Calculated properties

- a-InGaZnO (In:Ga:Zn = 3:1:1), O atom (bonded to 4 In; 3.54 Å from the defect) at an O vacancy holding two H (charge 0; as two H on metals; the missing O was bonded to 3 In; nearest metals In at 2.0 Å, In at 2.2 Å, In at 2.5 Å, Zn at 2.6 Å and In at 3.6 Å): LAK on r2SCAN geometries (remark: such values missed their lab check; a learned potential made the glass; the sign means little, as η is near 1) quadrupole coupling C_Q of ¹⁷O -2.33 MHz
- a Ga dangling bond (backed by three As) with added F near the interface of Al2O3 on In0.5Ga0.5As(110), 1.1 Å into the In0.5Ga0.5As from interface 1, the upper (110) face of In0.5Ga0.5As against Al2O3: HSE (remark: one site in one model; shallow levels aren't counted; a lower structure may be missing; the passivant also bonds to other atoms) stable charge across the gap of In0.5Ga0.5As 0.00 e
- dried amorphous SiO2, with strained, exposed Si and 1.4 free OH per nm², C atom (bonded to H, C and N; one of 2 alike) of intact adsorbed 1,3-dimethylimidazol-2-ylidene, coverage 0.69 per nm²: HSE06 ΔSCF on r2SCAN+rVV10 geometries (remark: its lab check passed, but had no case like this; one small patch, and a learned potential made the glass; the surface is metastable, as it has a lower form) core-level C 1s binding energy (from the vacuum level of the adsorbate-free surface, calibrated to one measured line) 292.45 eV
- amorphous InGaZnO4 with 6.9 OH per nm², Cl atom (bonded to Si; accepting 2 H bonds from O; one of 2 alike) of intact adsorbed Si2Cl6, coverage 0.86 per nm²: r2SCAN on r2SCAN+rVV10 geometries (remark: one small patch, and a learned potential made the glass; the surface is metastable, as it has a lower form; at best metastable, as a reacted form is lower; a bond of the surface opens) Bader charge of Cl (ground state) -0.74 e, Bader charge of Cl (with the core hole, counting its charge) -0.01 e, adsorbate's gain of Bader electrons with the core hole (which overstates the charge transfer) 0.17, range of the initial-state Cl 2p3/2 shifts over the like atoms (highest less lowest) 0.30 eV
- few-layer WS₂ (N = 3) with an AbA-BcB-CaC stacking pattern, site letters run upward, anions uppercase, external field D/ε0 measured along the upward normal, nuclei fixed, step = V_above − V_below in vacuum once the external field's own potential is taken out: LDA (remark: not checked against measurements) electrostatic potential step at -2 V/nm -3264.1 mV, electrostatic potential step at -1 V/nm -1711.5 mV, electrostatic potential step at -0.4 V/nm -780.1 mV, electrostatic potential step at 0 V/nm -159.1 mV, electrostatic potential step at 0.4 V/nm 461.9 mV, electrostatic potential step at 1 V/nm 1393.3 mV
- amorphous Ga2O3, Ga atom (bonded to 5 O at 1.88 to 1.99 Å), defect-free, quenched sample 4: HSE06 on r2SCAN geometries (remark: such values missed their lab check; a learned potential made the glass) quadrupole coupling C_Q of ⁷¹Ga 15.3 MHz
- α-Al2O3 (R-3c), interstitial Mg: HSE (remark: a lower state may be missing; a further charge may be stable; this method missed its lab check) highest stable charge 2 e, lowest stable charge 0.00 e
- Ir(111) with one fcc-bound O atom per four top-layer Ir atoms (2×2 periodicity), Cl atom (bonded to 2 Ir of the surface) of reacted SiMeCl3 (split into CH3Cl2Si (on Ir and O) and Cl (on Ir)), adsorbate coverage of 0.98 per nm²: PBEsol ΔSCF on r2SCAN+rVV10 geometries (remark: its lab check passed, but had no case like this; other products may be lower) core-level Cl 2p3/2 binding energy (from the Fermi level, calibrated to one measured line) 198.24 eV
- a-InGaZnO (In:Ga:Zn = 4:2:3), O atom (bonded to 1 In, 2 Ga and 1 Zn; 3.43 Å from the defect) at interstitial H (charge -1; as H on metal; nearest metals Zn at 1.7 Å, Zn at 1.8 Å, In at 2.4 Å, In at 3.2 Å and Ga at 3.2 Å): r²SCAN (remark: such values missed their lab check; a learned potential made the glass; usually not the lowest form at this charge; includes a lasting rearrangement of the glass) quadrupole coupling C_Q of ¹⁷O 2.72 MHz, field-gradient asymmetry η 0.23
- polar orthorhombic (Pca21) ZrO2 with In on 12.5% of the cation sites and Nb on 12.5% of the cation sites, stress-free, one quasi-random Zr24In4Nb4O64 cell, uniform polarization reversal with oxygen crossing the cation planes, through Pbcm: r²SCAN (remark: not checked against measurements) switching barrier 131.1 meV per formula unit, energy of the reversed state relative to the start, with the dopants left in place 2.9 meV per formula unit, spontaneous polarization (half the charge switched along c) 69.8 μC/cm²
- a-InGaZnO (In:Ga:Zn = 2:2:1), O atom (bonded to 2 In and 1 Ga at 1.81 to 2.13 Å), pristine structure from quench run 4: HSE06 on r2SCAN geometries (remark: such values missed their lab check; a learned potential made the glass) quadrupole coupling C_Q of ¹⁷O 5.25 MHz
- 4H-SiC (P63mc), interstitial Co, 4H polytype, charge +1, spin 1, about C3v symmetry, nucleus: Si with 4 C at 1.88 to 1.90 Å, 3.78 Å from the atom with the most spin, mean of 3 alike: HSE (remark: the isotropic part lacks core polarization) isotropic ²⁹Si hyperfine coupling a -6.52 MHz, axial ²⁹Si hyperfine coupling b (A∥ = a + 2b) -0.68 MHz
- antipolar orthorhombic (Pbca) Hf₀.₅Zr₀.₅O₂ doped with 6.25 cat.% Al, charge-compensated by oxygen vacancies on 1.56% of the O sites, fully relaxed, single Hf₁₅Zr₁₅Al₂O₆₃ SQS: HSE06 on r2SCAN+rVV10 geometries (remark: not checked against measurements) theoretical band gap (counting any defect levels) 5.33 eV
- cation-deficient wurtzite Al₀.₇₅Sc₀.₂₅N with 6.25% of cation sites vacant to compensate Zr on 18.8% of cation sites, fully relaxed, single Al₂₄Sc₁₂Zr₉N₄₈ SQS: r2SCAN+rVV10 effective coordination number of Al 3.9, mean bond length of Al 1.918 Å, effective coordination number of Zr 4.5, mean bond length of Zr 2.110 Å, effective coordination number of Sc 4.3, mean bond length of Sc 2.110 Å
- adsorbate-free Rh (111) facet, C atom (bonded to 3 H and C; one of 2 alike) of intact adsorbed Ru(EtCp)2, adsorbate coverage of 1.01 per nm²: RPBE ΔSCF on r2SCAN+rVV10 geometries (remark: its lab check passed, but had no case like this; partly dissociated, with a bond stretched by over 18%) core-level C 1s binding energy (from the Fermi level, calibrated to one measured line) 284.35 eV
- indium-doped wurtzite AlN (16.7% of cation sites), (0001) film, 0% biaxial strain, one Al₄₀In₈N₄₈ SQS, single-domain: r²SCAN (remark: not checked against measurements) piezoelectric constant e33 1.32 C/m², piezoelectric constant e31 -0.57 C/m², piezoelectric constant e15 -0.34 C/m², piezoelectric constant e31,f of a clamped film -0.95 C/m²
- ZrAl₃ (I4/mmm, no. 139), Ru at the Al position, Wyckoff position 4c (Al), D0_23 phase: r²SCAN relaxation volume (200-site supercell) 0.1 Å³, distance from the defect atom to the nearest Al atom 2.71 Å, Bader charge of the Ru defect atom -2.54 e
- adsorbate-free Mo (110) facet, Br atom (bonded to 3 Mo of the surface; one of 2 alike) of reacted Br2 (split into 2 × Br (on Mo)), adsorbate coverage of 0.89 per nm²: RPBE ΔSCF on r2SCAN+rVV10 geometries (remark: not checked against measurements; other products may be lower) core-level Br 3d5/2 binding-energy shift (relative to Br bonded to Br in gaseous Br2, after adding the adsorbate-free surface's work function) -3.24 eV
- a-InGaO (In:Ga = 2:1), O atom (bonded to 3 In and 1 Ga; 3.05 Å from the defect) at an O vacancy (charge +2; the missing O was bonded to 3 In and 1 Ga; nearest metals Ga at 2.1 Å, In at 2.2 Å, In at 2.6 Å, In at 2.6 Å and Ga at 3.3 Å): r²SCAN (remark: such values missed their lab check; a learned potential made the glass) quadrupole coupling C_Q of ¹⁷O 4.10 MHz, field-gradient asymmetry η 0.28
- elementary step SiCH₃* → CH₃* + Si* on the Si-terminated (111) surface of NiSi₂: optB88-vdW//rev-vdW-DF2 (remark: the same calculation in rev-vdW-DF2 missed its lab check) activation barrier from the adsorbed reactant 1.01 eV
- Hf-doped ZnO (P63mc, 2.08% of Zn sites substituted, 8.8×10²⁰ cm⁻³), periodically repeated neutral dopants, lattice constants fixed at the undoped r2SCAN values: r²SCAN (remark: not checked against measurements) change from spin-orbit coupling in the Fermi level's depth in the band (undoped host with as many electrons in rigid bands) 0.000 eV
- Be-for-Al substitution at the (101̄0) 180° domain wall of wurtzite-structure AlN, inversion boundary IDB* with zigzag structure, defect with q = -1, periodic wall area 185 Å² per defect, wall moved without bending: r2SCAN on r2SCAN+rVV10 geometries (remark: not checked against measurements; uncorrected for its images' field, which can attract the wall) barrier for the wall to step through the defect (easier direction) 5.415 eV, barrier for the wall to step through the defect (harder direction) 5.614 eV, highest overall climb for the wall to pass the defect (easier direction) 6.178 eV, highest overall climb for the wall to pass the defect (harder direction) 6.178 eV
- gas-phase dissociative ionization e⁻ + BMe2Et → BMeEt + CH3⁺ + 2 e⁻: B2GP-PLYP-D3(BJ)//ωB97X-D3(BJ) (remark: not checked against measurements) thermochemical threshold energy at 0 K 14.07 eV
- Zn–OH bond cleavage in gas-phase Zn(OH): PBE0-D3(BJ)//ωB97X-D3(BJ) (remark: not checked against measurements) bond dissociation energy at 0 K 1.77 eV